Computed values

At the rVV10 level, Sc2Cl2I3Br [P1] shows a calculated band gap of 1.91 eV.
At the HISS level, tetragonal ScZnGa<sub>5</sub> [P4/mmm, #123] (remark: without LO-TO splitting) shows a top zone-centre optical mode of 242 cm⁻¹.